Simulation summary

cubic ordered CuI0.25Cl0.75 [P-43m]
functional: DFT-PBEsol
formation energy: -0.37 eV per atom

monoclinic Li4SiGeO6 [Cm]
functional: optB86b-vdW
remark: doubtful: it includes the strain energy of another functional's geometry
formation energy: -2.39 eV per atom

orthorhombic ordered Ga0.5Al0.5As [Pmn21]
functional: DFT (r2SCAN)
remark: doubtful: it includes the strain energy of another functional's geometry
formation energy: -0.53 eV per atom

monoclinic Zr2TiPdSi4 [Pm]
functional: TPSS
formation energy: -0.71 eV per atom

AuCd [P-6m2]
functional: DFT-PBE
remark: doubtful: it includes the strain energy of another functional's geometry
formation energy: -0.08 eV per atom
experiment: AuCd (phase not stated): formation enthalpy = -9.28 kcal/mol (298.15 K)

LiBC5 [Amm2]
functional: DFT-PBEsol
remark: doubtful: it includes the strain energy of another functional's geometry
formation energy: -0.16 eV per atom

orthorhombic SiO2 [Pna21]
functional: revPBE
remark: doubtful: it includes the strain energy of another functional's geometry
formation energy: -2.55 eV per atom
experiment: SiO2 (alpha quartz, P3121): formation enthalpy = -910.94 kJ/mol

monoclinic CoRuPt2Ni4Si8 [Cm]
functional: DFT (LDA)
remark: doubtful: it includes the strain energy of another functional's geometry
formation energy: -0.62 eV per atom